## ordered Ba<sub>0.5</sub>Sr<sub>0.5</sub>TiO<sub>3</sub> (space group Fm-3m)
rigid-ion Morse (force field) results
cell volume per atom: 12.5 Å^3/atom

## WVS2Se2 (space group No. 156)
PBE+D3(BJ) results
a: 3.214 Å
c lattice constant: 12.24 Å

## CdCl2-type magnesium dichloride, two-dimensional (2D) nanosheet, 3 layers
PBE+D3(BJ) results
hole eff. mass (directional harmonic avg.): 5.915 mₑ

## wurtzite silicon carbide, P atom occupying a Si lattice site, under -0.75% of biaxial strain in the (0001) plane, 1 in 18
DFT-PBEsol results
substitutional energy: 2.18 eV

## HfZrN2 (space group Pm)
DFT-PBEsol results
electronic DOS in a window of about ±0.4 eV centered on the Fermi energy: 0.303 states/eV per atom

## ordered InP<sub>0.8</sub>As<sub>0.2</sub> (space group I-4m2)
MACE-MPA-0 (machine-learned potential) results
E<sub>f</sub>: -0.23 eV/atom

## Fe<sub>3</sub>Ag (space group Pm-3m)
MACE-MPA-0 (machine-learned potential) results
Voigt–Reuss–Hill shear modulus: 50.08 GPa
Young's modulus (Voigt–Reuss–Hill average): 135.5 GPa
ω<sub>max</sub>(Γ) of the simulation cell: 229.0 cm-1
ΔE<sub>mix</sub> vs. Fm-3m Ag and Fm-3m Fe: 256.2 meV atom⁻¹
Voigt-Reuss-Hill Poisson ratio ν<sub>VRH</sub>: 0.353
longitudinal sound speed in the polycrystalline material: 5.097 km/s

## Ti5Te2Se2 (space group C2/m)
PET-OMat-S (machine-learned potential) results
Voigt–Reuss–Hill shear modulus: 44.10 GPa
Young's modulus (Voigt–Reuss–Hill average): 108.6 GPa

## AsPI<sub>6</sub> (space group R3)
PBE+D3(BJ) results
remark: doubtful
density ρ: 5.112 g cm⁻³
mean nearest-neighbor separation: 2.755 Å
c lattice constant: 19.85 Å
mean P–neighbor distance (3 nearest neighbors): 2.712 Å
mean As–neighbor distance (3 nearest neighbors): 2.798 Å

## TiAl3O6 (space group R3)
DFT-PBEsol results
remark: doubtful
electronic DOS in a window of about ±0.4 eV centered on the Fermi energy: 0.337 states/eV per atom
spin polarisation near the Fermi level: 97.61 %

## In<sub>5</sub>AlN<sub>6</sub> (space group R3), neutral missing N atom (site 4 of 4), 24-atom cell
DFT-PBEsol results
mean outward NN displacement Δr around the defect: -0.112 Å
maximum change in position of a host atom: 0.122 Å

## Pb<sub>2</sub>CGe (space group R3m), (11-20) facet, 6.2 Å film
DFT-PBEsol results
electronic DOS in a window of about ±0.2 eV centered on the Fermi energy: 0.367 states/eV per atom